rev-vdW-DF2 predicts that Al(CH3)3* + MoCl4* → Al(CH3)3Cl* + MoCl3* on Mo(110) (remark: this method puts whole depositions too far uphill; a pose with a barely broken bond is lower) has a reaction energy (each species adsorbed separately) of 1.43 eV. PBEsol predicts that the Al vacancy on fcc Al(331) (in a larger cell of 135 sites, ideal cut) (remark: not checked against measurements) has a formation energy (against the bulk) of 0.13 eV. RPBE on rescaled PBEsol geometries predicts that the (6 -1 1) free surface of ruthenium aluminide (space group #221) (unreconstructed, vicinal to Al-ended (100), second lowest-energy edge termination in PBEsol at midway chemical potentials, whose least coordinated atom is Al with 4 neighbours, with 1 more Al atom per period than the crystal and its terraces would have) (remark: not checked against measurements) has a surface energy (chemical potentials midway between the pure elements' limits) of 1.6 J/m². ωB97M-V//ωB97X-D3(BJ) gives the dissociation of gaseous InH2(AsH3)⁺ into InH(AsH3) and H⁺ (remark: not checked against measurements) a dissociation energy at 0 K of 9.15 eV. r²SCAN+rVV10 predicts that the etch step (*O)Si(CH3)3 + HF(g) + H2O(g) → (*O)SiF(CH3)2 + CH4(g) + H2O(g) (HF replacing CH3, with H2O as the proton's relay) on α-cristobalite SiO2(101) surface with 2.4 trimethylsiloxy groups/nm² and 2.4 OH/nm² (1.63 nm² slab cell) has a Bader charge of the reacting Si atom at the transition state of 3.09 e, a Bader charge of the reacting C atom at the transition state of -0.72 e, a Bader charge of the reacting F atom at the transition state of -0.87 e and a Bader charge of the reacting O atom at the transition state of -1.18 e. DD-r²SCAN gives the nitrogen-vacancy pair (N(O)–Va(O)) in cubic yttrium oxide (space group #206) (lowest-energy configuration for each charge state) (remark: its two charges lie on unlike sites or axes; not checked against measurements) a transition level above valence band (0/-1) of 5.34 eV, a pressure coefficient of the transition level's height above the valence band (0/-1) of 10 meV/GPa and a pressure coefficient of the transition level's depth below the conduction band (0/-1) of 19 meV/GPa. PBEsol predicts that S at the Σ5 [001] symmetric tilt grain boundary with (210) boundary plane in fcc Rh (1.24 solutes per nm² of boundary) (remark: the same calculation in r2SCAN missed its lab check) has a segregation energy from its most stable site in bulk Rh (negative if bound) (most stable site) of -1.75 eV. optB88-vdW//rev-vdW-DF2 gives CH2C(O)CHCCHC adsorbed on Ir(111) (remark: the same calculation in rev-vdW-DF2 missed its lab check) a formation energy (against CH4(g), H2O(g) and H2(g)) of 6.09 eV. r²SCAN+rVV10//rev-vdW-DF2 gives MoO2Cl2 adsorbed on Si-terminated Mo5Si3(110) (remark: the same calculation in rev-vdW-DF2 missed its lab check on binding energies) a harmonic free energy of adsorption at 10 Pa (200 °C) of -1.51 eV, a harmonic free energy of adsorption at 10 Pa (300 °C) of -1.21 eV and a harmonic free energy of adsorption at 10 Pa (400 °C) of -0.91 eV. HSE06 on r²SCAN+rVV10 geometries predicts that the nonpolar orthorhombic Pbcn polymorph of HfO2 at an Sn cation fraction of 3.12% (relaxed lattice parameters and positions (zero stress), one Hf31SnO64 SQS, no configurational averaging) (remark: not checked against measurements) has a highest filled level relative to the polar Pca21 phase's (aligned at the anions) of -0.39 eV and a lowest empty level relative to the polar Pca21 phase's (aligned at the anions) of 0.11 eV. optB88-vdW//rev-vdW-DF2 predicts that the formation of SiH2Cl* and Cl* from SiH2Cl2* on the Co/Si-terminated CoSi(100) slab with Co preadsorbed at an areal density of 20.5 nm⁻² (slab cell with a surface area of 1.17 nm²) (remark: not checked against measurements; it may split as it lands; an adsorbed state may be short-lived) has a reaction energy (each species adsorbed separately) of -2.16 eV. RPBE gives F at the hcp Ru Σ7 (21-30)[0001] symmetric tilt GB (1 solute atom per 0.61 nm²) (remark: the same calculation in r2SCAN missed its lab check) a segregation energy from a substitutional site in bulk Ru (negative if bound) (most stable site) of -2.01 eV. a mean-field microkinetic model on r²SCAN+rVV10//rev-vdW-DF2 (worse than guessing on published processes) gives thermal ALD of Ni2Si on Ni-terminated δ-Ni2Si(100) (axes b < a < c) from Ni(EtCp)2, then SiH3CH3 (doses: 10 Pa for 2 s then 100 Pa for 10 s, with 5 s purges) (remark: this model missed its lab check; growth from the precursor alone may be false; the model has no sink for the precursor's carbon, so any that stays limits growth; saturation is unsure, as dense layers rebuild the surface; no growth of Ni2Si, with solid C favoured; that may be false, as this functional puts deposition too far uphill; not yet steady) a net Ni growth per cycle (200 °C) of 0.00 atoms/nm², a net Si growth per cycle (200 °C) of 0.0057 atoms/nm², a net Ni growth per cycle (400 °C) of 0.00 atoms/nm² and a net Si growth per cycle (400 °C) of 0.0074 atoms/nm². DD-PBE0 predicts that substitutional N on the O site in amorphous Ga-Zn-O (Ga:Zn = 1:2) (O site originally coordinated by two Ga at 1.83 and 1.85 Å and one Zn at 1.99 Å) (remark: a learned potential made the glass; not checked against measurements, and a related check on crystals missed; a single hole may be bound too weakly; one site in one model) has a transition level below conduction band (+1/0) of 2.09 eV, a transition level below conduction band (0/-1) of 2.03 eV, a transition level above valence band (+1/0) of 1.88 eV and a transition level above valence band (0/-1) of 1.94 eV. ωB97M-V//ωB97X-D3(BJ) gives the process SiOCl(OH)(g) + e⁻ → SiCl(OH)(g) + O⁺(g) + 2e⁻ (remark: not checked against measurements) a thermochemical threshold energy at 0 K of 19.21 eV. ωB97X-D3(BJ) gives the ligand-exchange pathway from Rh(CH2CHCH2)3 + SiH2Cl2 to Rh(CH2CHCH2)2Cl + SiH2ClCH2CHCH2 in the gas phase an activation entropy at 298 K and 1 bar (from separated reactants, singlet path) of -185.1 J/(mol K) and a zero-point contribution to the activation enthalpy (from separated reactants, singlet path) of 6.3 kJ/mol. a mean-field microkinetic model on optB88-vdW//rev-vdW-DF2 (worse than guessing on published processes) gives thermal atomic layer deposition of RuSi from sequential pulses of [RuCl2(CO)3]2 and then Si2H6 on the Ru/Si-terminated (110) surface of CsCl-type RuSi (doses: 10 Pa for 2 s then 100 Pa for 10 s, with 5 s purges) (remark: this model missed its lab check; growth from the precursor alone may be false; the model has no sink for the precursor's carbon, so any that stays limits growth; some by-products' volatility is assumed; self-limited growth, off the film's composition, with solid SiC favoured) a net Ru growth per cycle (100 °C) of 1.2 atoms/nm² and a net Si growth per cycle (100 °C) of 1.8 atoms/nm². r²SCAN-D4/SMD//B3LYP-D4 predicts that the aqueous cleavage of the Si-O bond of SiF-O at a corner of the cage Si4O6, whose other corners bear H (a cluster model of SiO2) by H3PO4 (3 extra explicit H2O, [etchant] = 1 M, associative pathway) (remark: this method missed its lab check; the change with temperature is unreliable) has a log10 of the Eyring rate per bond in s⁻¹ (80 °C, 1 mol/L of etchant) of 6.3 and a log10 of the Eyring rate per bond in s⁻¹ (160 °C, 1 mol/L of etchant) of 5.6. ωB97M-V//ωB97X-D3(BJ) predicts that the gas-phase reaction MoF6 + Si(NH2)(OSiH3)3 → Mo(NHSi(OSiH3)3)F5 + HF (second reactant: a molecular model of an amino group on oxide; surface modeled: silicon oxynitride) (remark: not checked against measurements) has an activation enthalpy at 298 K (from separated reactants, singlet path) of 61.6 kJ/mol. r²SCAN-D4/SMD//B3LYP-D4 predicts that Si–Ge bond oxidation in SiH(SiH3)2-GeH3 (SiGe cluster model) by aqueous H2O2 (3 additional explicit water molecules, 1 M etchant, stepwise oxidation) (remark: this method missed its lab check; in ωB97M-V/SMD it lies below a neighboring minimum, so is no barrier from that side) has a Gibbs energy of the first transition state relative to the separated reactants (Si-O forms and 2 H transfers, 25 °C) of 84.0 kJ/mol. HSE06 predicts that HfO2 in the monoclinic P21/c phase, Nb substituting on 12.5% of cation sites and N on 6.25% of anion sites (relaxed lattice parameters and positions (zero stress), one Hf28Nb4O60N4 SQS, no configurational averaging) (remark: not checked against measurements) has a shortest edge of the pseudocubic cell of 5.104 Å, a middle edge of the pseudocubic cell of 5.153 Å and a longest edge of the pseudocubic cell of 5.293 Å. r²SCAN molecular dynamics gives one impact of a neutral 15 eV He atom on bare W(100) (incident along the normal, on a line that passes 1.36 Å from W at the top and 1.23 Å from W 1.5 Å below the top, slab at 0 K, depths below the host's highest atom, negative above it) (remark: one trajectory, not a mean) a kinetic energy of the slab (at 90 fs) of 0.37 eV. r²SCAN on HSE06 geometries gives silicon-site tungsten in 4H-silicon carbide (4H polytype, charge -1, spin 3/2, on the hexagonal site of Si, about C3v symmetry, nucleus: Si with 4 C at 1.85 to 1.90 Å, 3.13 Å from the atom with the most spin, mean of 3 alike) a net spin on the atom (in its Voronoi cell) of 0.035 electrons. HISS predicts that N on O's site in amorphous In-Zn oxide (In:Zn = 1:1) (at an O site originally bonded to Zn at 1.97 Å, Zn at 1.98 Å, Zn at 2.02 Å, In at 2.21 Å) (remark: a learned potential made the glass; not checked against measurements, and a related check on crystals missed; one site in one model) has a reaction energy of filling the O vacancy (negative if favourable) (from ½N2, charge 0 when empty and -1 when filled, Fermi level at the conduction band minimum) of -0.28 eV and a reaction energy of filling the O vacancy (negative if favourable) (from ½N2, charge +2 when empty and -1 when filled, Fermi level at the conduction band minimum) of 0.08 eV. r²SCAN with HSE06 band edges gives an interstitial copper atom in ferroelectric orthorhombic hafnium oxide (remark: a lower state may be missing; the carriers may be the host's own; such peaks were too low in GaN) an emission peak if radiative (electron capture at charge +2) of 2.93 eV. ωB97M-V//ωB97X-D3(BJ) gives Cd⁺ production in the gas phase through e⁻ + CdI → Cd⁺ + I + 2e⁻ (remark: not checked against measurements) a thermochemical threshold energy at 0 K of 9.79 eV. r²SCAN+rVV10 gives a parallel bilayer of GaS on H-MoTe2 with its upper layer shifted 7/12 of the cell's long diagonal from AbA AbbA stacking (sites lettered from the bottom, anions in capitals, strained to a common lattice, AbA BccB is at 1/3) (remark: not checked against measurements) an energy relative to AbA BccB stacking of 15.84 meV per unit cell, an interlayer spacing between the facing atomic planes of 3.498 Å and an electrostatic potential step (vacuum above minus below) of 48.6 mV. r²SCAN + T-matrix and Boltzmann transport gives silicon-site ruthenium in zinc-blende Ge0.5Si0.5 (space group #216) (ordered cell, neutral defect) (remark: this method missed its lab check; the real, disordered material conducts heat much less well) a lattice thermal conductivity at 300 K (1e17 defects/cm³) of 127 W/(m K), a lattice thermal conductivity at 300 K (1e18 defects/cm³) of 124 W/(m K), a lattice thermal conductivity at 300 K (1e19 defects/cm³) of 102 W/(m K), a lattice thermal conductivity at 300 K (1e20 defects/cm³) of 55.1 W/(m K) and a lattice thermal conductivity at 300 K (1e21 defects/cm³) of 21.2 W/(m K). r2SCAN gives zinc-site tin in wurtzite zinc oxide a distance from the Sn atom to its nearest neighbour, O (charge +2) of 1.96 Å and a displacement of the Sn atom from the lattice site (charge +2) of 0.02 Å. LAK on r²SCAN geometries predicts that an O atom (neighbours Ga at 1.88 Å (which has 4 O), Ga at 1.91 Å (5 O), Ga at 2.01 Å (5 O); 2.56 Å from the defect) at an O vacancy (charge +1; the missing O was bonded to 3 Ga; nearest metals Ga at 1.7 Å, Ga at 2.0 Å, Ga at 2.8 Å, Ga at 3.1 Å and Ga at 3.4 Å) in amorphous Ga2O3 (a-Ga2O3) (remark: not checked against measurements; a learned potential made the glass; it may ionize in a larger cell; this form is never the stable one in HSE06) has an isotropic ¹⁷O hyperfine coupling of -197 MHz, a principal ¹⁷O hyperfine value (smallest in size) of -187 MHz, a principal ¹⁷O hyperfine value (middle in size) of -188 MHz and a principal ¹⁷O hyperfine value (largest in size) of -218 MHz. PBEsol gives orthorhombic antipolar Hf0.5Zr0.5O2 (space group No. 61, Pbca) containing strontium on 3.12% of its cation sites and charge-balancing oxygen vacancies on 1.56% of its O sites (relaxed lattice parameters and positions (zero stress), one Zr16Hf15SrO63 SQS, no configurational averaging) (remark: not checked against measurements) a shortest edge of the pseudocubic cell of 5.013 Å, a middle edge of the pseudocubic cell of 5.087 Å and a longest edge of the pseudocubic cell of 5.246 Å. PBEsol predicts that an adsorbed copper cluster of 5 atoms on clean RuO2(110) (lowest-energy 3D or upright configuration) (remark: the slab's magnetism may be an artefact) has a shortest Cu-Cu distance within the cluster of 2.34 Å, a shortest distance to a surface O atom of 1.88 Å, a net Bader charge on the cluster of 1.44 e, a net Hirshfeld spin moment on the cluster of 0.0 μB and an adhesion energy against the free cluster frozen in this shape (positive if bound) of 7.94 eV.